Computed values

## Na4TiFe2As4 (space group I-42m)
a test of r2SCAN+rVV10's magnetic order (no splitting calculated) results
HSE06 mean altermagnetic band splitting: 0.000 eV

## Rb2GeTeO6 (space group R3)
DFT-r2SCAN results
density: 5.01 g/cm^3
energy relative to competing phases: 29 meV atom⁻¹
crystal binding energy relative to isolated atoms: 4.07 eV/atom

## Tl2GeTe5 (space group I4/mcm), spin-unpolarized
r2SCAN+rVV10 results
formation energy: -0.18 eV/atom

## LiLa4RhO8 (space group Cmmm)
DFT-r2SCAN results
calculated smallest valence-to-conduction band separation at the same k-point: 0.54 eV

## Ag3Mn2O5 (space group P-1)
r2SCAN+U results
density: 7.31 g/cm^3

## CaNi(SeO3)2 (space group C2/c)
r2SCAN+U results
density: 3.96 g/cm^3

## BaCaGa4O8 (space group Imm2)
DFT-PBE results
formation energy: -2.22 eV/atom

## FePdF5 (space group C2221)
r2SCAN+U results
net spin moment: 0.00 μ_B/atom

## KNaBr2 (space group R-3m)
DFT-PBE results
atomic volume: 32.3 Å^3/atom

## paraguanajuatite (Bi2Se3)
r2SCAN+rVV10 results
calculated monolayer E_g,dir − E_g: 0.35 eV
IP of the freestanding monolayer: 6.20 eV
vacuum level offset ΔE_vac between the two sides of an isolated layer: 0.00 eV
calculated band gap increase from bulk to freestanding monolayer: 0.59 eV
areal magnetization of an isolated monolayer: 0 μB per nm²

## LuPt4Al (space group I4/mmm)
DFT-r2SCAN results
density: 17.11 g/cm^3
crystal binding energy relative to isolated atoms: 6.26 eV/atom
DOS(E_F): 0.244 per eV per atom

## defect chalcopyrite HgAl2Se4
DFT-PBE results
net spin moment: 0.00 μ_B/atom